Simulation summary

| compound | symmetry | system | method | remark | result |
|---|---|---|---|---|---|
| cubic Sc2O3 | Ia-3 | vacancy of Sc next to interstitial H, charge -2, C1 symmetry, local vibrational mode: the 2nd highest of 3, a bend or wag of H across its bond to O | HSE06 at r2SCAN's lattice | - | harmonic wavenumber 949 cm-1 |
| slab model of the tetragonal Hf0.5Zr0.5O2 (100) surface (P42/nmc, free-standing, 8 cation layers) | - | Miller indices referred to a 3.6 × 3.6 × 5.2 Å cell, alternating Hf and Zr planes, 1 H2O adsorbed per 37 Å² cell on each surface | one-shot HSE06 on r2SCAN+rVV10 orbitals and geometries | the same calculation in r2SCAN+rVV10 missed its lab check; the bare film is only metastable; it may have no barrier to the lower form; only metastable | energy change from the bare film (per H2O taken up, negative if favorable) -2.098 eV |
| hafnon (hafnium orthosilicate) | - | Ti–Al defect pair (Ti_Hf–Al_Si), charge +1, spin 1, about C1 symmetry, nucleus: Al with 4 O at 1.69 to 1.80 Å, part of the defect, 1.8 Å from the atom with the most spin | PBEsol on HSE06 geometries | - | quadrupole coupling eQVzz/h of ²⁷Al -12.4 MHz; net spin on the atom (in its Voronoi cell) -0.006 electrons |
| intermediate of the gas-phase silylation Ir(acac)(cod) + SiHCl3 → Ir(SiCl3)(cod) + Hacac | - | singlet, whose only reacting bonds are the old Ir-O and the new Ir-Si; Hacac: acetylacetone (enol), acac: acetylacetonate, cod: 1,5-cyclooctadiene | ωB97X-D3(BJ) | - | Ir-O distance (bond that the reaction breaks) 2.06 Å; Ir-O Mayer bond order (bond that the reaction breaks) 0.81; H-Si distance (bond that the reaction breaks) 2.56 Å; H-Si Mayer bond order (bond that the reaction breaks) 0.07; Ir-Si distance (bond that the reaction forms) 2.31 Å; Ir-Si Mayer bond order (bond that the reaction forms) 0.91 |
| reaction Ni(CH2CHCH2)2* → Ni(CH2CHCH2)* + CH2CHCH2* on Ni-terminated δ-Ni2Si(100) (axes b < a < c) precovered with 4.8 I per nm² | - | simulation cell of 1.05 nm² in the surface plane | optB88-vdW//rev-vdW-DF2 | the same calculation in rev-vdW-DF2 missed its lab check on clean surfaces' barriers; the layer rearranges into a higher form than its reference, and a lower one may exist; it binds differently on the clean surface | energy of the transition state less that on the clean surface, both relative to the gas 1.92 eV |
| aqueous Ge-Si scission with OH⁻ as the etching species (Ge(OH)F2-SiH3 cluster for SiGe) | - | with 3 extra explicit water molecules and 1 M etchant, via an associative route | r2SCAN-D4/SMD//B3LYP-D4 | this method missed its lab check; the change with temperature is unreliable; ωB97M-V's barriers for Ge and SiGe are far above those from measured etch rates | log10 of the Eyring rate per bond in s⁻¹ (80 °C, 1 mol/L of etchant) -8.7 |
| titanium monocarbide (TiC) | Fm-3m, no. 225 | V_Ti–Ar complex, V_Ti-trapped Ar, 5 Ti/9 C coordination, host C relaxed away from lattice sites, V_Ti formation counted, referenced to Ar(g) and pure Ti | DFT (r2SCAN) | not checked against measurements | solution energy (without zero-point energy) 11.23 eV; solution energy (with zero-point energy) 11.28 eV |
| amorphous ternary oxide containing indium and zinc in a mole ratio of 2 to 1 | - | H atom (neighbours In at 1.79 Å (which has 4 O), In at 2.20 Å (5 O); nearest O at 2.77 and 2.83 Å) at an O vacancy holding one H (charge +1; as H on metal; the missing O was bonded to 4 In; nearest metals In at 2.1 Å, In at 2.2 Å, In at 2.4 Å, In at 2.8 Å and Zn at 3.7 Å) | LAK on r2SCAN geometries | such values missed their lab check, which had only other elements; a learned potential made the glass; the structure isn't a minimum in HSE06 | quadrupole coupling C_Q of ²H 0.067 MHz; field-gradient asymmetry η 0.09 |
| gaseous NiF(iPr-amd)⁻ | - | doublet, anion of: (N,N'-diisopropylacetamidinato)fluoronickel | ωB97X-D3(BJ) | - | zero-point energy 6.658 eV |
| amorphous ternary oxide containing indium and gallium in a mole ratio of 1 to 1 | - | O atom (bonded to 2 In and 2 Ga; 2.54 Å from the defect) at an O vacancy holding one H (charge +1; as H on metal; the missing O was bonded to 1 In and 2 Ga; nearest metals Ga at 1.9 Å, In at 2.2 Å, Ga at 2.4 Å, Ga at 2.9 Å and Ga at 3.5 Å) | DFT (r2SCAN) | not checked against measurements; a learned potential made the glass; without the cell's charged background, about 0.2 eV higher per unit of positive charge; with the core hole its sign may differ | initial-state O 1s binding-energy shift (relative to its element's mean in the defect-free film) 0.82 eV; initial-state O 1s binding-energy shift (relative to the same atom without the defect) 0.14 eV |
| non-crystalline In–Ga–Zn oxide with [In]:[Ga]:[Zn] = 1:3:2 | - | 13 non-hydroxyl O atoms (those within 4 Å of the defect) at interstitial H (charge +1; as a hydroxyl; nearest metals Ga at 2.5 Å, Ga at 2.5 Å, Ga at 3.3 Å, Zn at 3.4 Å and Ga at 3.5 Å) | DFT (r2SCAN) | not checked against measurements; a learned potential made the glass; without the cell's charged background, about 0.2 eV higher per unit of positive charge | mean initial-state O 1s binding-energy shift (relative to the same atoms without the defect) 0.13 eV |
| hydrolytic cleavage of the silicon–germanium bond of the SiGe model compound SiH2(GeH3)-GeH3 by H2O in an aqueous medium | - | without additional explicit water molecules, etchant 1 mol L⁻¹, direct path (no adduct) | ωB97M-V/SMD//B3LYP-D4 | this method missed its lab check | Gibbs energy of the reactant complex relative to the separated reactants (25 °C) 11.5 kJ/mol; Gibbs energy of the transition state relative to the separated reactants (Si-O forms, Si-Ge breaks and H transfer, 25 °C) 161.1 kJ/mol; Gibbs energy of the product complex relative to the separated reactants (25 °C) -36.0 kJ/mol |